Computed values

r²SCAN+rVV10 gives a-Ta–Pb–O (20.2 at.% Ta, 14.6 at.% Pb and 65.2 at.% O) (remark: a learned potential made the glass) an ε∞ of 4.50 and a static permittivity εs of 24.3.

r²SCAN+rVV10 predicts that amorphous Si59Al30Zr11 oxynitride with 34% N (remark: a learned potential made the glass) has an ε∞ of 3.30 and a static permittivity εs of 8.45.

r²SCAN+rVV10 gives a-Al–Ti–O (29.4 at.% Al, 8.8 at.% Ti and 61.8 at.% O) (remark: a learned potential made the glass) an ε∞ of 3.43 and a static permittivity εs of 12.5.

r²SCAN+rVV10 predicts that a-Si–Sr–Mg–O–N (32.8 at.% Si, 6.6 at.% Sr, 2.1 at.% Mg, 26.9 at.% O and 31.6 at.% N) (remark: a learned potential made the glass) has an ε∞ of 3.21 and a static permittivity εs of 8.78.

r²SCAN+rVV10 predicts that a-Zr–Al–O (26.4 at.% Zr, 8.3 at.% Al and 65.3 at.% O) (remark: a learned potential made the glass) has an ε∞ of 4.35 and a static permittivity εs of 20.5.

r²SCAN+rVV10 gives amorphous Al90Mg10 oxynitride with 50% N (remark: a learned potential made the glass) an ε∞ of 3.54 and a static permittivity εs of 9.51.

r²SCAN+rVV10 predicts that amorphous La31Te69 oxide (remark: a learned potential made the glass) has an ε∞ of 4.19 and a static permittivity εs of 19.2.

r²SCAN+rVV10 predicts that amorphous Sn76Zn24 oxide (remark: a learned potential made the glass) has an ε∞ of 4.35 and a static permittivity εs of 15.3.

r²SCAN+rVV10 predicts that a-Zn–Sn–Ga–In–O (17.2 at.% Zn, 12.7 at.% Sn, 9 at.% Ga, 2 at.% In and 59.1 at.% O) (remark: a learned potential made the glass) has an ε∞ of 4.18 and a static permittivity εs of 14.8.

r²SCAN+rVV10 predicts that a-La–Lu–O–N (32.1 at.% La, 9.6 at.% Lu, 50.2 at.% O and 8.2 at.% N) (remark: a learned potential made the glass) has an ε∞ of 4.68 and a static permittivity εs of 24.8.

r²SCAN+rVV10 predicts that amorphous Si64Al27Ca9 oxynitride with 23% N (remark: a learned potential made the glass) has an ε∞ of 2.77 and a static permittivity εs of 7.01.

r²SCAN+rVV10 gives a-Si–Ba–O–N (29.6 at.% Si, 11.5 at.% Ba, 35.3 at.% O and 23.6 at.% N) (remark: a learned potential made the glass) an ε∞ of 3.19 and a static permittivity εs of 10.9.